DFT results

Ag2IrY3 (#164) was studied in HSE06, where its bulk modulus equals 88 GPa. Within PBEsol, RbKNb2O6 (R3m) is found to have a bulk modulus of 117 GPa. Al7Ti (#225) was studied in PET-OMat-S (machine-learned potential), where its bulk modulus equals 92 GPa. rocksalt SnAs (#225) (pressure: 1 GPa) was studied in PET-OMAD-S (machine-learned potential), where its bulk modulus equals 74 GPa. Li2PbGeTe2SSe (Cm) was studied in PBEsol, where its bulk modulus equals 21 GPa. Cd2Zn3SSe4 (R3m) was studied in Stillinger-Weber (force field), where its bulk modulus equals 64 GPa. CuIn2Co (#123) was studied in PBEsol (remark: not the ground state), where its bulk modulus equals 122 GPa. Within PET-MAD-S 1.6 (machine-learned potential), SnGaZn2Cu4La2 (#21) is found to have a bulk modulus of 89 GPa. Within LDA, ZnCs4P2 (#166) is found to have a bulk modulus of 18 GPa. Au9Ni2Li (#164) was studied in HSE06, where its bulk modulus equals 139 GPa. In4TaHf (#123) was studied in rev-vdW-DF2, where its bulk modulus equals 86 GPa. Ir5Cr (#65) was studied in PBEsol, where its bulk modulus equals 362 GPa. Within PBEsol, ordered In0.8Al0.2Sb (#82) is found to have a bulk modulus of 44 GPa. Within LDA, NaK2I3 (I4/mmm) is found to have a bulk modulus of 19 GPa. MnNi4 (I4/m) was studied in r2SCAN, where its bulk modulus equals 188 GPa. ZnLiPO4 (#82) was studied in PBEsol, where its bulk modulus equals 66 GPa.